Simulation summary

orthorhombic AgCdHgAlS4 (Ama2, no. 40) | PBE0 (remark: doubtful: it includes the strain energy of another functional's geometry) | excess enthalpy over a mechanical mixture of Ama2 AgCd2AlS4 and Ama2 AgHg2AlS4: -3.749 meV per atom